When Fe5CoNi4(110) surface (space group P4/mmm, no. 123) (slab thickness = 7.0 Å) is calculated with MEAM (force field), the E_surf is 2.1 J/m^2.
When Hf2ZnC(001) surface (space group Cmcm, no. 63) (slab thickness = 8.9 Å) is calculated with PET-MAD-S 1.6 (machine-learned potential), the E_surf is 1.9 J/m^2.
We ran r2SCAN+rVV10 on ZnHfN2(11-20) surface (space group P3m1, no. 156) (slab thickness = 6.5 Å) and found that its E_surf is 1.9 J/m^2.
We ran PET-OMat-S (machine-learned potential) on RuAsSe(100) surface (space group P2_1, no. 4) (slab thickness = 11.2 Å) and found that its E_surf is 0.8 J/m^2.